Simulation summary

When AgRuS3 (space group P21) is calculated with r2SCAN+rVV10, the ρ is 6.07 g cm⁻³, the energy above the lowest-energy combination of other phases is 44 meV atom⁻¹, the E_coh is 4.26 eV/atom and the density of states at the Fermi level is 0.11 per eV per atom.

We ran r2SCAN+U on PbNi6O8 (space group Fm-3m) and found that its ρ is 7.38 g cm⁻³ and its energy above the lowest-energy combination of other phases is 129 meV atom⁻¹.

When Y2ScNi2Bi5 (space group P-4m2) is calculated with r2SCAN+rVV10, the ρ is 9.36 g cm⁻³, the energy above the lowest-energy combination of other phases is 26 meV atom⁻¹, the E_coh is 4.19 eV/atom and the density of states at the Fermi level is 0.35 per eV per atom.

When Co4Al3Ge (space group Im-3m) is calculated with DFT (r2SCAN), the ρ is 7.04 g cm⁻³, the energy above the lowest-energy combination of other phases is 20 meV atom⁻¹, the E_coh is 4.60 eV/atom and the density of states at the Fermi level is 0.24 per eV per atom.

When Y5N4 (space group P-1) is calculated with DFT (r2SCAN), the ρ is 5.56 g cm⁻³, the energy above the lowest-energy combination of other phases is 17 meV atom⁻¹, the E_coh is 6.14 eV/atom and the density of states at the Fermi level is 0.24 per eV per atom.

When ZrTiWMn3 (space group P63mc) is calculated with DFT (r2SCAN), the ρ is 8.66 g cm⁻³, the E_coh is 4.74 eV/atom and the density of states at the Fermi level is 0.943 per eV per atom.

We ran r2SCAN+rVV10 on NaSrCd2GeBi (space group P-3m1) and found that its ρ is 6.50 g cm⁻³, its energy above the lowest-energy combination of other phases is 36 meV atom⁻¹, its E_coh is 2.51 eV/atom and its density of states at the Fermi level is 0.05 per eV per atom.

When LaNi2O3(NO2) (space group I-42m) is calculated with r2SCAN+U, the ρ is 4.61 g cm⁻³ and the energy above the lowest-energy combination of other phases is 210 meV atom⁻¹.